Relaxed structures from a DFT study of interstitial O near the interface of amorphous ZrO2 on amorphous Al2O3

They can include metastable forms and reference structures, such as a clean host or a free molecule. Learned potentials proposed many of the starting structures, and made any amorphous part.

A periodic cell (Al52O159Zr40), relaxed in r2SCAN:
251
Lattice="11 0 0 0 11 0 0 0 23.5601" pbc="T T T"
O 0.699 4.527 0.13
Zr 0.007 6.58 0.125
Al 3.268 7.137 0.098
Zr 4.63 2.254 0.431
O 7.096 7.318 0.398
Zr 1.119 9.476 0.4
O 9.608 3.113 0.526
O 2.312 0.161 0.588
O 3.699 5.41 0.567
Zr 8.152 1.779 0.832
O 10.109 8.305 1.032
Zr 8.049 8.942 1.08
Zr 4.492 9.982 1.069
O 1.659 7.547 1.265
O 4.377 7.763 1.43
O 8.627 10.93 1.406
O 7.417 5.037 1.56
O 0.847 1.951 1.662
O 6.321 9.828 1.787
Zr 5.322 5.772 1.887
O 4.338 1.069 1.999
O 5.003 3.659 1.999
O 10.21 5.882 2.097
Zr 0.007 3.826 2.152
O 0.761 9.809 2.403
O 6.964 1.601 2.57
O 3.327 9.863 2.721
Zr 2.087 0.606 2.772
O 1.616 4.322 3.087
Zr 10.631 8.039 3.052
O 8.507 8.93 3.122
Zr 2.963 7.919 3.263
Zr 8.274 5.341 3.375
O 3.931 6.127 3.387
O 6.641 6.713 3.357
Zr 7.42 10.781 3.507
Zr 5.198 2.364 3.594
O 9.489 3.61 3.554
O 1.235 7.061 3.92
O 3.306 1.588 4.125
O 9.106 0.751 4.156
O 6.937 3.917 4.201
O 9.374 6.936 4.389
O 0.991 0.75 4.476
O 6.028 9.531 4.454
Zr 2.669 4.978 4.632
O 4.41 3.885 4.707
Zr 7.446 7.935 4.87
Zr 8.362 2.503 5.006
O 10.87 8.953 4.968
O 6.528 1.385 5.086
O 3.415 8.373 5.165
Zr 10.407 10.839 5.505
O 8.418 9.729 5.605
O 1.821 3.383 5.666
O 7.489 5.973 5.709
Zr 2.358 1.395 5.995
Zr 5.811 4.734 6.006
Zr 10.892 7.139 6.06
O 1.584 5.908 6.164
Zr 4.769 9.435 6.154
O 4.177 0.404 6.269
O 10.02 1.957 6.274
O 10.172 5.166 6.291
O 4.142 5.896 6.439
O 7.688 3.451 6.697
O 6.509 8.304 6.666
O 1.309 10.845 6.77
O 4.85 3.233 7.215
Zr 0.716 4.115 7.214
Zr 5.741 1.403 7.502
Zr 8.468 5.242 7.535
O 1.087 8.076 7.451
O 9.348 7.338 7.628
Zr 7.813 9.7 7.57
O 9.92 10.45 7.553
O 7.776 0.811 7.673
Zr 2.868 6.891 7.687
O 1.517 2.304 7.926
O 5.82 10.34 7.936
O 6.404 5.264 7.998
O 3.751 8.73 7.973
Zr 9.556 1.609 8.26
O 9.977 3.736 8.421
Zr 0.733 9.868 8.446
O 1.525 5.441 8.542
O 3.932 0.987 8.826
Zr 5.085 4.175 9.076
O 6.134 2.375 9.291
O 4.082 6.044 9.427
O 10.964 0.71 9.538
O 8.391 9.306 9.495
Zr 4.293 10.059 9.541
O 8.586 5.594 9.562
Zr 2.229 1.767 9.787
O 3.194 3.629 9.794
O 2.167 10.429 9.819
Zr 9.463 7.455 9.889
O 0.056 8.704 10.034
O 8.925 2.175 10.13
O 5.786 8.499 10.164
O 2.282 7.409 10.293
Zr 2.091 5.329 10.498
O 0.801 3.68 10.608
Zr 9.599 4.057 10.608
O 5.814 10.959 10.671
O 5.581 4.014 11.125
O 10.665 6.061 11.058
Zr 4.457 7.284 11.07
Zr 7.266 9.621 11.184
Zr 5.655 1.87 11.268
O 3.664 9.144 11.418
Zr 10.129 0.864 11.487
O 3.718 1.544 11.463
O 8.471 7.851 11.585
Zr 1.542 8.969 11.556
O 1.277 1.419 11.751
O 8.131 0.397 11.946
O 8.238 4.448 12.121
O 3.254 5.883 12.169
O 6.178 6.586 12.194
O 10.176 2.743 12.287
Al 0.888 3.156 12.341
Al 6.524 4.858 12.28
O 10.886 10.095 12.282
Al 10.789 6.271 12.835
Al 2.728 1.199 12.921
O 1.134 7.453 13.005
O 6.357 2.035 13.132
O 0.722 4.785 13.144
Al 7.592 7.338 13.098
O 6.99 9.086 13.168
O 2.061 10.426 13.353
O 2.22 2.881 13.521
Al 8.02 1.321 13.583
O 9.138 6.296 13.66
O 9.776 0.736 13.848
Al 2.723 6.56 13.751
O 4.17 0.594 13.915
O 6.669 4.694 14.03
O 3.577 8.168 13.977
Al 0.277 10.655 14.041
Al 8.434 4.548 14.117
Al 3.491 9.955 14.401
O 8.619 2.817 14.47
O 4.401 5.868 14.574
Al 5.525 1.375 14.738
O 7.051 0.381 14.794
Al 1.535 4.038 14.812
O 6.796 7.318 14.897
Al 6.865 9.625 14.858
O 0.849 1.17 15.043
Al 4.939 7.53 15.003
Al 10.213 2.115 15.051
O 1.948 5.773 15.197
Al 5.447 4.678 15.273
O 10.813 3.836 15.424
O 5.172 9.367 15.438
O 10.771 9.633 15.389
O 5.203 2.959 15.522
O 8.22 9.158 15.88
O 8.415 5.219 15.97
O 2.901 10.589 15.956
Al 8.184 7.308 16.128
Al 2.175 1.242 16.222
O 2.358 3.129 16.153
O 9.959 7.067 16.401
O 9.652 1.238 16.493
O 3.978 7.12 16.528
Al 9.312 10.435 16.532
Al 10.228 5.17 16.582
O 5.132 0.814 16.7
Al 0.026 8.455 16.691
Al 2.234 6.214 16.932
O 5.876 4.952 17.048
Al 4.319 10.226 17.107
Al 5.449 2.438 17.233
O 1.573 7.883 17.318
O 7.204 2.81 17.526
Al 7.637 4.606 17.482
O 0.707 5.456 17.504
O 4.098 8.153 17.548
O 7.327 7.262 17.717
O 8.056 0.028 17.847
Al 8.55 1.702 17.752
O 10.326 9.705 17.812
O 2.478 1.513 17.931
Al 2.529 3.352 17.935
O 9.559 4.31 18.065
O 3.188 5.157 18.066
Al 5.759 7.941 18.317
O 5.668 9.697 18.289
O 3.023 10.146 18.446
O 4.421 3.127 18.547
Al 4.914 5.025 18.604
Al 2.277 8.628 18.781
O 1.16 3.528 19.116
Al 7.099 10.289 19.064
Al 0.18 5.04 19.2
O 7.623 5.11 19.214
O 9.131 2.082 19.346
O 5.344 6.631 19.394
Al 10.732 10.359 19.407
Al 2.655 0.516 19.491
Al 8.029 6.897 19.483
O 9.761 6.852 19.636
O 0.834 0.652 19.775
Al 8.826 3.857 19.772
O 7.571 8.753 19.776
O 0.762 8.98 19.762
O 1.16 6.232 20.13
O 3.063 7.94 20.198
O 6.732 0.485 20.347
Al 0.972 2.331 20.4
O 5.333 4.443 20.404
O 2.731 2.026 20.476
Al 0.064 7.569 20.54
O 9.422 10.743 20.522
Al 3.968 3.23 20.572
O 10.274 4.255 20.721
Al 8.295 1.333 20.757
O 3.732 10.664 20.822
Al 2.701 6.326 21.011
O 7.859 3.096 21.09
Al 5.679 6.06 21.199
O 7.289 6.859 21.224
O 2.986 4.539 21.352
Al 3.933 8.906 21.424
Al 5.272 0.293 21.476
Al 7.212 8.59 21.529
O 5.05 2.239 21.599
O 5.651 9.352 21.717
Al 6.373 3.449 21.866
O 4.314 6.952 21.971
O 0.418 2.424 22.104
O 0.039 8.072 22.251
Al 9.539 10.601 22.286
O 8.534 1.026 22.49
Al 10.313 3.864 22.553
O 6.293 5.045 22.627
O 1.93 6.365 22.648
O 8.397 9.302 22.599
O 9.378 5.501 22.925
O 0.075 10.946 23.035
Al 2.463 4.551 23.113
O 3.098 8.933 23.072
O 5.11 0.354 23.248
O 2.744 2.778 23.436
Al 1.255 1.537 23.49
O 6.589 2.671 23.503
Al 7.699 5.741 23.469

A periodic cell (Al52O159Zr40, charge +2), relaxed in r2SCAN:
251
Lattice="11 0 0 0 11 0 0 0 23.5601" pbc="T T T"
O 0.699 4.53 0.137
Zr 0.007 6.551 0.207
Zr 1.093 9.492 0.317
Zr 4.604 2.283 0.437
O 2.298 0.162 0.522
O 9.577 3.103 0.544
O 3.844 5.381 0.505
O 6.916 7.158 0.575
Zr 8.082 1.797 0.779
O 9.837 8.17 1.007
Zr 7.889 8.864 0.991
Zr 4.388 10.027 1.045
O 8.482 10.906 1.367
O 1.331 7.656 1.474
O 4.284 7.763 1.46
O 0.821 1.93 1.644
O 7.439 4.934 1.602
O 6.199 9.782 1.774
Zr 5.395 5.771 1.915
O 4.293 1.057 1.997
O 4.997 3.653 2.049
O 10.172 5.759 2.108
Zr 10.971 3.781 2.164
O 0.559 9.975 2.266
O 6.94 1.62 2.571
O 3.176 9.835 2.701
Zr 2.011 0.607 2.759
Zr 10.615 8.18 2.926
O 1.647 4.287 3.01
O 8.442 8.956 3.091
Zr 2.954 7.888 3.281
Zr 8.332 5.332 3.385
O 3.932 6.114 3.393
O 6.663 6.67 3.4
Zr 7.397 10.766 3.359
Zr 5.19 2.344 3.603
O 9.52 3.579 3.639
O 1.188 7.053 3.958
O 3.3 1.566 4.13
O 6.97 3.913 4.227
O 9.007 0.667 4.266
O 9.425 6.984 4.341
O 0.975 0.754 4.495
O 6.09 9.606 4.489
Zr 2.695 4.879 4.553
O 4.429 3.857 4.739
O 10.978 9.045 4.826
Zr 7.483 7.941 4.88
Zr 8.354 2.487 5.056
O 6.472 1.482 5.2
O 3.448 8.344 5.197
Zr 10.405 10.818 5.529
O 1.748 3.357 5.628
O 7.567 5.977 5.724
Zr 0.084 7.139 5.775
O 8.579 9.508 5.768
Zr 2.391 1.42 5.973
Zr 5.878 4.723 5.982
O 1.68 5.855 6.094
Zr 4.819 9.461 6.161
O 10.068 1.963 6.298
O 4.21 0.437 6.372
O 10.22 5.357 6.436
O 4.22 5.883 6.478
O 7.716 3.486 6.737
O 6.474 8.283 6.654
O 1.444 10.807 6.769
O 4.912 3.235 7.208
Zr 0.725 4.117 7.215
Zr 5.867 1.403 7.447
O 1.015 8.049 7.368
Zr 8.467 5.29 7.581
Zr 2.908 6.912 7.552
O 10.069 10.419 7.589
O 7.878 0.727 7.667
Zr 7.926 9.495 7.671
O 1.641 2.317 7.935
O 8.973 7.466 7.9
O 6.406 5.352 8.008
O 3.698 8.778 7.963
O 5.899 10.316 7.971
Zr 9.627 1.539 8.265
O 10.029 3.709 8.441
Zr 0.934 9.872 8.384
O 1.534 5.492 8.507
O 4.175 1.056 9.043
Zr 5.086 4.233 9.005
O 6.286 2.506 9.225
O 3.926 6.225 9.442
O 0.116 0.674 9.545
Zr 4.416 10.027 9.533
O 8.603 5.535 9.641
O 3.216 3.717 9.747
O 8.71 9.439 9.659
Zr 2.287 1.757 9.821
O 2.311 10.476 9.833
Zr 9.463 7.36 9.931
O 9.029 2.097 10.143
O 1.689 7.688 10.097
O 0.399 8.4 10.117
O 5.99 8.469 10.115
Zr 2.057 5.318 10.439
O 0.906 3.624 10.634
Zr 9.629 3.989 10.635
O 5.845 10.903 10.843
Zr 5.612 1.88 11.036
O 5.55 4.132 11.057
O 10.744 5.971 11.065
Zr 4.779 7.173 11.069
Zr 7.424 9.653 11.222
O 3.747 8.904 11.299
Zr 10.25 0.844 11.476
O 3.702 1.724 11.494
O 8.535 7.796 11.603
O 1.329 1.397 11.828
Zr 1.692 8.995 11.849
O 8.28 0.374 11.962
O 3.173 6.145 12.056
O 8.277 4.381 12.152
O 6.311 6.495 12.24
O 10.242 2.736 12.286
Al 6.568 4.719 12.312
O 0.014 10.075 12.316
Al 0.954 3.154 12.392
O 6.488 2.153 12.878
Al 10.821 6.232 12.858
Al 2.796 1.253 12.963
Al 7.686 7.306 13.137
O 1.106 7.479 13.06
O 0.802 4.789 13.175
O 7.156 9.077 13.167
Al 8.15 1.379 13.499
O 2.177 10.449 13.462
O 2.279 2.906 13.59
O 9.184 6.24 13.662
O 4.306 0.639 13.792
O 9.864 0.76 13.847
Al 2.798 6.597 13.808
O 3.591 8.2 14.043
O 6.631 4.569 14.076
Al 0.328 10.698 14.117
Al 8.429 4.537 14.184
Al 5.661 1.569 14.361
O 8.672 2.813 14.469
Al 3.7 10.02 14.476
O 4.412 5.88 14.612
O 7.065 0.501 14.691
O 6.893 7.235 14.836
Al 6.935 9.734 14.791
Al 1.558 4.119 14.854
O 0.892 1.203 15.089
Al 10.252 2.131 15.094
Al 5.049 7.563 15.06
O 1.958 5.858 15.238
O 5.277 9.428 15.24
Al 5.398 4.601 15.325
O 10.767 9.678 15.429
O 10.851 3.847 15.46
O 5.225 2.771 15.596
O 8.19 9.169 15.895
O 8.443 5.17 15.964
O 3.167 10.903 15.965
Al 8.223 7.277 16.073
Al 2.194 1.407 16.246
O 2.403 3.233 16.187
O 9.978 7.069 16.324
O 9.674 1.241 16.514
Al 10.242 5.184 16.6
Al 9.255 10.458 16.582
Al 10.939 8.49 16.719
O 4.999 7.206 16.827
O 3.599 7.691 16.899
Al 2.209 6.354 16.994
O 5.831 4.774 17.091
Al 5.522 2.519 17.408
O 1.412 7.949 17.446
Al 4.12 10.506 17.396
Al 7.64 4.732 17.549
O 0.697 5.52 17.535
O 7.282 2.889 17.602
O 5.32 0.805 17.749
O 7.495 6.985 17.69
O 7.944 0.076 17.763
Al 8.557 1.718 17.754
O 10.236 9.711 17.86
O 2.468 1.58 17.962
Al 2.515 3.458 17.978
O 9.557 4.404 18.128
O 3.165 5.258 18.054
O 5.316 9.445 18.112
Al 5.963 7.853 18.25
O 2.754 10.167 18.471
O 4.328 3.224 18.62
Al 4.852 5.082 18.626
Al 6.569 10.563 18.698
Al 2.055 8.666 18.911
O 1.135 3.606 19.125
Al 0.123 5.105 19.22
O 7.606 5.082 19.343
O 9.166 2.02 19.352
O 5.357 6.651 19.373
O 7.263 8.834 19.426
Al 10.614 10.405 19.446
Al 2.512 0.59 19.541
Al 8.053 6.85 19.497
O 9.759 6.881 19.686
O 0.703 0.729 19.773
Al 8.799 3.79 19.788
O 0.631 9.047 19.914
O 1.089 6.26 20.244
O 2.997 7.951 20.199
O 6.613 0.455 20.284
Al 0.845 2.421 20.413
O 5.264 4.486 20.444
O 2.612 2.075 20.535
Al 3.885 3.264 20.581
O 9.3 10.677 20.564
Al 8.204 1.246 20.701
O 10.255 4.185 20.744
Al 10.998 7.596 20.661
O 3.645 10.705 20.784
O 7.763 2.995 21.011
Al 2.665 6.342 21.049
Al 5.76 6.115 21.14
O 7.292 7.065 21.152
Al 7.149 8.82 21.218
O 2.914 4.573 21.382
Al 3.895 8.956 21.367
Al 5.188 0.348 21.458
O 4.977 2.263 21.595
O 5.579 9.427 21.668
Al 6.321 3.479 21.795
O 4.358 6.972 21.909
O 0.371 2.419 22.146
Al 9.433 10.589 22.331
O 0.062 8.093 22.363
O 8.427 1.016 22.472
O 6.438 5.088 22.508
O 8.247 9.289 22.544
Al 10.302 3.864 22.582
O 1.999 6.428 22.778
O 9.379 5.506 22.939
O 10.993 10.932 23.03
O 3.11 8.915 23.061
O 5.069 0.385 23.242
Al 2.475 4.573 23.153
Al 1.25 1.556 23.474
O 6.537 2.739 23.48
O 2.723 2.802 23.468
Al 7.72 5.684 23.538
Al 3.513 7.109 23.529

A periodic cell (Al52O159Zr40, charge +2), relaxed in r2SCAN:
251
Lattice="11 0 0 0 11 0 0 0 23.5601" pbc="T T T"
Al 7.748 5.671 0.023
Al 3.265 7.139 0.122
O 0.691 4.509 0.167
Zr 0.006 6.554 0.208
Zr 1.08 9.469 0.399
Zr 4.612 2.297 0.451
O 9.578 3.095 0.545
O 2.286 0.146 0.588
O 3.73 5.408 0.556
O 7.034 7.192 0.569
Zr 8.101 1.772 0.816
O 10.042 8.295 1.04
Zr 7.97 8.901 1.031
Zr 4.445 10.005 1.062
O 1.626 7.551 1.311
O 4.345 7.787 1.446
O 8.575 10.911 1.385
O 7.423 4.946 1.629
O 0.822 1.939 1.667
O 6.277 9.823 1.76
Zr 5.352 5.817 1.905
O 4.303 1.085 2.002
O 4.995 3.678 2.025
O 10.182 5.86 2.118
Zr 10.981 3.789 2.182
O 0.721 9.829 2.398
O 6.933 1.593 2.57
O 3.303 9.871 2.746
Zr 2.069 0.61 2.771
Zr 10.591 8.095 3.048
O 1.613 4.324 3.055
O 8.456 8.926 3.098
Zr 2.941 7.938 3.298
Zr 8.286 5.341 3.425
O 3.912 6.157 3.389
O 6.619 6.697 3.396
Zr 7.413 10.767 3.464
Zr 5.182 2.367 3.595
O 9.489 3.614 3.606
O 1.193 7.098 3.952
O 9.076 0.763 4.143
O 3.295 1.587 4.133
O 6.93 3.909 4.221
O 9.376 6.977 4.399
O 6.005 9.554 4.447
O 0.96 0.788 4.457
Zr 2.667 4.965 4.592
O 4.397 3.891 4.708
Zr 7.438 7.95 4.872
Zr 8.339 2.497 5.018
O 10.858 8.998 4.958
O 6.488 1.419 5.139
O 3.401 8.366 5.237
Zr 10.39 10.872 5.491
O 8.407 9.75 5.596
O 1.788 3.403 5.654
O 7.535 5.969 5.676
Zr 2.333 1.427 5.972
Zr 5.829 4.749 5.97
Zr 10.94 7.156 6.003
O 1.621 5.919 6.139
Zr 4.774 9.486 6.147
O 4.15 0.452 6.333
O 10.008 1.966 6.274
O 10.21 5.188 6.286
O 4.178 5.918 6.425
O 7.696 3.465 6.721
O 6.503 8.331 6.663
O 1.292 10.873 6.744
O 4.873 3.308 7.215
Zr 0.747 4.163 7.224
O 1.101 8.109 7.421
Zr 5.755 1.477 7.472
Zr 8.491 5.256 7.505
Zr 2.916 6.943 7.589
O 9.366 7.341 7.63
Zr 7.814 9.734 7.553
O 9.911 10.481 7.554
O 7.773 0.845 7.686
O 1.553 2.328 7.92
O 6.426 5.372 7.941
O 5.832 10.379 7.936
O 3.759 8.774 7.996
Zr 9.552 1.644 8.251
O 10.015 3.761 8.435
Zr 0.733 9.897 8.403
O 1.529 5.552 8.534
O 4.053 1.08 8.935
Zr 5.115 4.342 9.042
O 6.202 2.532 9.248
O 10.962 0.752 9.537
O 8.564 5.587 9.54
O 4.031 6.163 9.461
O 8.393 9.291 9.478
Zr 4.326 10.116 9.52
O 3.238 3.676 9.703
Zr 2.226 1.817 9.782
Zr 9.498 7.445 9.806
O 2.175 10.504 9.757
O 0.073 8.736 10.024
O 8.918 2.213 10.14
O 5.75 8.484 10.314
Zr 2.139 5.303 10.448
O 0.871 3.654 10.599
Zr 9.547 4.09 10.598
O 2.261 7.434 10.574
O 5.875 10.995 10.7
O 10.658 6.018 11.013
Zr 5.595 1.942 11.082
O 5.553 4.165 11.1
Zr 4.295 7.413 11.213
Zr 7.315 9.608 11.165
O 3.639 9.344 11.407
Zr 10.151 0.911 11.466
O 3.671 1.669 11.456
O 8.414 7.707 11.475
Zr 1.524 9.093 11.545
O 1.258 1.422 11.793
O 8.215 0.384 11.935
O 8.141 4.556 12.168
O 3.248 5.743 12.224
O 10.168 2.826 12.289
Al 0.895 3.194 12.343
O 10.888 10.134 12.312
Al 6.42 4.923 12.355
O 6.004 6.717 12.601
Al 10.748 6.265 12.772
Al 2.721 1.227 12.907
O 6.444 2.116 12.945
O 0.975 7.526 13.022
O 0.786 4.855 13.144
Al 7.798 7.355 13.112
O 7.372 9.114 13.172
O 2.109 10.419 13.425
Al 8.083 1.339 13.518
O 2.208 2.89 13.551
Al 2.407 6.566 13.581
O 3.587 7.951 13.649
O 9.194 6.26 13.674
O 4.227 0.669 13.795
O 9.803 0.767 13.871
Al 8.38 4.537 14.117
O 6.544 4.567 14.096
Al 0.288 10.663 14.059
Al 5.256 7.442 14.292
Al 3.669 9.969 14.3
Al 5.611 1.524 14.397
O 8.612 2.817 14.475
O 7 0.451 14.744
Al 1.548 4.044 14.813
O 7.008 7.259 14.844
O 5.253 9.227 14.82
Al 6.959 9.673 14.788
O 4.582 5.892 14.976
O 0.878 1.16 15.066
Al 10.218 2.111 15.074
O 2.001 5.78 15.17
O 10.842 3.819 15.424
O 10.791 9.645 15.416
Al 5.524 4.48 15.489
O 5.251 2.705 15.706
O 8.198 9.173 15.946
O 3.22 10.785 15.912
O 8.418 5.155 15.971
Al 8.262 7.301 16.129
Al 2.209 1.319 16.185
O 2.388 3.163 16.177
O 4 7.06 16.237
O 10.024 7.05 16.341
O 9.703 1.223 16.526
Al 10.21 5.131 16.564
Al 9.307 10.427 16.596
Al 0.053 8.452 16.684
Al 2.136 6.166 16.924
O 5.897 4.782 17.195
O 4.722 6.992 17.297
O 1.652 7.881 17.321
Al 4.113 10.546 17.406
Al 5.543 2.468 17.518
O 0.652 5.462 17.511
O 7.297 2.823 17.633
Al 7.706 4.631 17.581
O 5.431 9.423 17.748
O 7.999 0.05 17.808
Al 8.611 1.685 17.788
O 7.552 7.043 17.774
O 10.333 9.663 17.843
O 5.316 0.783 17.887
O 2.572 1.455 17.909
Al 2.55 3.347 17.974
O 3.142 5.192 18.023
O 9.552 4.313 18.096
Al 6.073 7.931 18.348
O 2.813 10.06 18.479
O 4.337 3.219 18.646
Al 4.842 5.135 18.668
Al 6.568 10.575 18.689
Al 2.077 8.572 18.925
O 1.139 3.515 19.083
Al 0.157 5.042 19.221
O 9.211 1.983 19.391
O 7.642 4.994 19.357
O 5.429 6.69 19.438
Al 8.098 6.694 19.545
O 7.108 8.971 19.483
Al 10.649 10.349 19.454
Al 2.57 0.509 19.555
O 9.798 6.789 19.677
O 0.764 0.657 19.765
Al 8.845 3.73 19.825
O 0.647 8.959 19.874
O 1.165 6.243 20.138
O 3.064 7.911 20.189
O 6.621 0.465 20.305
Al 0.892 2.354 20.415
O 2.661 2.031 20.49
O 5.258 4.524 20.456
Al 3.912 3.25 20.594
O 9.341 10.641 20.569
Al 8.219 1.213 20.733
O 10.298 4.186 20.739
Al 0.028 7.518 20.659
O 3.702 10.649 20.77
O 7.796 2.977 21.042
Al 2.699 6.31 21.059
O 7.323 7.071 21.129
Al 5.744 6.145 21.221
Al 7.158 8.827 21.27
O 2.911 4.528 21.374
Al 3.921 8.887 21.44
Al 5.209 0.333 21.486
O 5.009 2.27 21.594
Al 6.356 3.473 21.832
O 5.593 9.403 21.777
O 4.316 6.965 21.981
O 0.393 2.399 22.136
O 0.024 8.053 22.331
Al 9.477 10.572 22.344
O 8.455 0.988 22.487
O 6.453 5.096 22.537
Al 10.321 3.843 22.6
O 8.297 9.275 22.557
O 1.92 6.365 22.686
O 9.393 5.486 22.936
O 0.031 10.927 23.043
O 3.057 8.927 23.067
Al 2.452 4.547 23.152
O 5.049 0.399 23.253
Al 1.245 1.53 23.504
O 6.56 2.724 23.491
O 2.722 2.776 23.456
